{"compound": "monoclinic ZrO2", "space_group": "#14", "system": "gallium–vacancy complex (Ga_Zr–Vac_O), charge -2, spin 1/2, on the O site with 3 Zr at a mean 2.09 Å, about C1 symmetry, nucleus: O with 3 Zr at 2.04 to 2.18 Å, 3.82 Å from the atom with the most spin", "method": "DD-PBE0 on HSE06 geometries", "¹⁷O Fermi contact term [MHz]": -6.16, "anisotropic ¹⁷O hyperfine coupling constant b (A∥ = a + 2b) [MHz]": -0.77, "¹⁷O CQ [MHz]": 0.97, "net spin within the atom's Voronoi cell [electrons]": 0.015}
{"compound": "gaseous HfCl3(dmp)", "system": "name: trichloro(3-dimethylaminopropyl)hafnium", "method": "binary-encounter-Bethe (BEB) theory on G0W0 levels//ωB97X-D3(BJ)", "remark": "not checked against measurements", "total electron ionization cross section at 70 eV [Å²]": 31.3, "total electron ionization cross section at 100 eV [Å²]": 30.1, "total electron ionization cross section at 200 eV [Å²]": 23.5, "total electron ionization cross section at 500 eV [Å²]": 13.6, "total electron ionization cross section at 1000 eV [Å²]": 8.20}